First-principles data

When monoclinic Lu4Te3S2O2 [No. 5] is calculated with r2SCAN (remark: doubtful: the cell and its end members may not have kept one structure), the ΔH_mix relative to Lu4Te3S4 (C2/m) and Lu4Te3O4 (C2/m) is 125.4 meV atom⁻¹.